First-principles data

| crystal | system | theory | remark | energy required to break the bond at T = 0 K [eV] |
|---|---|---|---|---|
| gas-phase dissociation MnMe(CO) → Mn(CO) + CH3 | - | CCSD(T)//ωB97X-D3(BJ) | not checked against measurements; spin-contaminated; a structure keeps a stray imaginary mode; a ligand is only loosely held, with no true bond | 1.85 |
| gas-phase dissociation StBu → tBu + S | parent molecule: tert-butanethiyl radical | PBE0-D3(BJ)//ωB97X-D3(BJ) | not checked against measurements | 2.89 |
| unimolecular gas-phase decomposition of Co(CO)₄ to Co(CO)₃ + CO | - | PBE0-D3(BJ)//ωB97X-D3(BJ) | not checked against measurements | 1.26 |
| gas-phase dissociation WF5(OSiMe3) → WF5 + OSiMe3 | - | r²SCAN-D4//ωB97X-D3(BJ) | not checked against measurements | 4.88 |
| dissociation of BF(NH₂) into B(NH₂) and F in the gas phase | - | B2GP-PLYP-D3(BJ)//ωB97X-D3(BJ) | not checked against measurements | 5.64 |
| gas-phase dissociation PHEt → PH + C2H5 | - | r²SCAN-D4//ωB97X-D3(BJ) | not checked against measurements | 2.58 |
| the gas-phase dissociation CH2Cl → CHCl + H | - | ωB97M-V//ωB97X-D3(BJ) | not checked against measurements; a ground state's spin is unsure | 4.30 |
| gas-phase dissociation SiMe3(Me-amd) → SiMe3 + Me-amd | Me-amd: N,N'-dimethylacetamidinato | r²SCAN-D4//ωB97X-D3(BJ) | not checked against measurements | 3.74 |
| gas-phase dissociation (SiMeCl2)2 → CH3SiCl2SiCl2 + CH3 | parent molecule: 1,1,2,2-tetrachloro-1,2-dimethyldisilane | CCSD(T)//ωB97X-D3(BJ) | not checked against measurements | 3.85 |
| the gas-phase dissociation AlCl(NHMe) → Al(NHMe) + Cl | - | ωB97M-V//ωB97X-D3(BJ) | not checked against measurements | 3.21 |
| dissociation of BH₃ into BH₂ and H in the gas phase | - | r²SCAN-D4//ωB97X-D3(BJ) | not checked against measurements | 4.28 |
| the gas-phase dissociation SnF(OH) → Sn(OH) + F | - | PBE0-D3(BJ)//ωB97X-D3(BJ) | not checked against measurements | 5.19 |
| dissociation of CH₃CHF₂ into CH₃CHF and F in the gas phase | parent molecule: 1,1-difluoroethane | CCSD(T)//ωB97X-D3(BJ) | not checked against measurements | 5.17 |
| gas-phase dissociation ZnMe(SMe) → Zn(SMe) + CH3 | - | ωB97M-V//ωB97X-D3(BJ) | not checked against measurements | 3.13 |
| dissociation of HfF(NH₂) into Hf(NH₂) and F in the gas phase | - | B2GP-PLYP-D3(BJ)//ωB97X-D3(BJ) | not checked against measurements; the spin-orbit correction may lower a closed shell slightly too much | 6.88 |
| gas-phase dissociation GaCl2(OPh) → GaCl2 + OPh | - | B2GP-PLYP-D3(BJ)//ωB97X-D3(BJ) | not checked against measurements; spin-contaminated | 3.17 |
| gas-phase dissociation GaH(OMe) → Ga(OMe) + H | - | ωB97M-V//ωB97X-D3(BJ) | not checked against measurements | 0.99 |
| dissociation of gaseous Mo(NH₂) into Mo and NH₂ | - | CCSD(T)//ωB97X-D3(BJ) | not checked against measurements; a structure keeps a stray imaginary mode | 2.70 |
| dissociation of WH₂Cl into WHCl and H in the gas phase | - | CCSD(T)//ωB97X-D3(BJ) | not checked against measurements | 2.93 |
| unimolecular gas-phase decomposition of GaF₃(CO) to GaF₃ + CO | - | r²SCAN-D4//ωB97X-D3(BJ) | not checked against measurements | 0.56 |
| dissociation of IrI(CO)₃ into Ir(CO)₃ and I in the gas phase | - | B2GP-PLYP-D3(BJ)//ωB97X-D3(BJ) | not checked against measurements | 3.09 |
| dissociation of CuFCl into CuCl and F in the gas phase | - | ωB97M-V//ωB97X-D3(BJ) | not checked against measurements | 3.31 |
| dissociation of CoF₂ into CoF and F in the gas phase | - | B2GP-PLYP-D3(BJ)//ωB97X-D3(BJ) | not checked against measurements; a ground state's spin is unsure | 5.51 |
| the gas-phase dissociation Mo(iPrCp)H2 → Mo(iPrCp)H + H | - | PBE0-D3(BJ)//ωB97X-D3(BJ) | not checked against measurements; a ground state's spin is unsure | 2.73 |
| gas-phase dissociation MoCl2(PMe3)2 → MoCl2(PMe3) + PMe3 | - | B2GP-PLYP-D3(BJ)//ωB97X-D3(BJ) | not checked against measurements; a ground state's spin is unsure | 1.63 |
| unimolecular gas-phase decomposition of MnBr(CO)₂ to MnBr(CO) + CO | - | r²SCAN-D4//ωB97X-D3(BJ) | not checked against measurements | 0.88 |
| gas-phase dissociation MoO2Cl(OiPr) → MoOCl(OiPr) + O | - | B2GP-PLYP-D3(BJ)//ωB97X-D3(BJ) | not checked against measurements | 6.66 |
| the gas-phase dissociation AlMe2(tBu) → AlMe(tBu) + CH3 | - | CCSD(T)//ωB97X-D3(BJ) | not checked against measurements | 3.50 |
| dissociation of SnCl(NH₂)₃ into Sn(NH₂)₃ and Cl in the gas phase | - | ωB97M-V//ωB97X-D3(BJ) | not checked against measurements | 3.95 |
| dissociation of FeH₂ into FeH and H in the gas phase | - | PBE0-D3(BJ)//ωB97X-D3(BJ) | not checked against measurements | 2.76 |
| gas-phase dissociation AlCl2(OiPr) → AlCl2 + OiPr | - | r²SCAN-D4//ωB97X-D3(BJ) | not checked against measurements | 4.62 |
| the gas-phase dissociation Ti(O)H2 → TiH2 + O | - | B2GP-PLYP-D3(BJ)//ωB97X-D3(BJ) | not checked against measurements | 7.22 |